## ring-to-chain isomerization of adsorbed C6 on Mo(321), chain-C6: a chain of bare carbon atoms, ring-C6: a ring of bare carbon atoms
rev-vdW-DF2 results
remark: this method missed its lab check
transition-state energy relative to the adsorbed reactant: 0.45 eV

## reaction Ir(MeCp)(chd)* → Ir(cyclo[CH2CHCHCHCHCH])(MeCp)* + H* on Ir(111) precovered with 5.0 O per nm², 1.61 nm² cell, chd: 1,3-cyclohexadiene
optB88-vdW//rev-vdW-DF2 results
remark: the same calculation in rev-vdW-DF2 missed its lab check on clean surfaces' barriers
transition-state energy relative to the adsorbed reactant: 0.38 eV
ΔE_TS relative to the clean surface (gas-phase reference for both): -0.36 eV